Calculated properties

| formula | symmetry | case | method | remark | result |
|---|---|---|---|---|---|
| GaAs (F-43m) with Si on 3.7% of the As sites (8.1×10²⁰ cm⁻³) | - | periodic array of neutral dopants, at the undoped r2SCAN lattice | DFT (r2SCAN) | the same calculation in HSE06 missed its lab check | SOC correction to m*_opt for the undoped host with rigid bands filled to the same hole density 23 % |
| thermal-mode ALD Mo on Mo(110) (precursor: MoOCl4, co-reactant: (CH3)2NNH2) | - | doses: 10 Pa for 2 s then 100 Pa for 10 s, with 5 s purges | a mean-field microkinetic model on optB88-vdW//rev-vdW-DF2 (worse than guessing on published processes) | this model missed its lab check; saturation is unsure, as dense layers rebuild the surface; no growth of Mo, with solid MoO2 favoured; that may be false, as this functional puts deposition too far uphill | net growth per cycle of molybdenum at a deposition temperature of 200 °C 0.00 atoms/nm²; net growth per cycle of molybdenum at a deposition temperature of 300 °C 0.00 atoms/nm²; net growth per cycle of molybdenum at a deposition temperature of 400 °C 0.00 atoms/nm² |
| AlNi | Pm-3m | N-O pair (both atoms off-center substitutionals on Ni sites), CsCl type structure, 108-site supercell, 2.72 Å apart, on lattice sites 2.86 Å apart, sharing no host neighbours, N beside 1 Ni and 4 Al, O beside 4 Al | DFT (r2SCAN) | - | V_rel(pair) − ΣV_rel(isolated defects) -2.6 Å³; maximum host-atom displacement 0.32 angstrom; QTAIM atomic charge q(N) -2.22 e; shortest N-Ni interatomic distance 1.90 angstrom; N off-site displacement 1.28 angstrom; QTAIM atomic charge q(O) -1.79 e |
| bare a-InGaZnO4 surface | - | Cl atom (bonded to Al, and to In of the surface) of intact adsorbed AlCl3, coverage 0.86 per nm² | HSE06 ΔSCF on r2SCAN+rVV10 geometries | not checked against measurements; one small patch, and a learned potential made the glass | chemical shift ΔEb of the chlorine 2p3/2 binding energy relative to chlorine bonded to aluminum in AlCl3 vapour -1.63 eV |